Simulation summary

compound, system, method, remark, result
In-Zn-O in the amorphous phase (In:Zn at. ratio 2:1), "In atom (bonded to 6 O at 2.12 to 2.34 Å), defect-free, quenched sample 7", r2SCAN with semicore states, "such values missed their lab check, which had only other elements; a learned potential made the glass", ¹¹⁵In nuclear quadrupole coupling constant (C_Q) 185 MHz
In-Zn-O in the amorphous phase (In:Zn at. ratio 5:1), "In atom (bonded to 5 O; 3.51 Å from the defect) at interstitial H (charge +1; as a hydroxyl; nearest metals Zn at 2.5 Å, In at 2.6 Å, In at 2.6 Å, In at 3.0 Å and Zn at 3.2 Å)", r²SCAN, "such values missed their lab check, which had only other elements; a learned potential made the glass", ¹¹⁵In nuclear quadrupole coupling constant (C_Q) 117 MHz; EFG tensor asymmetry 0.53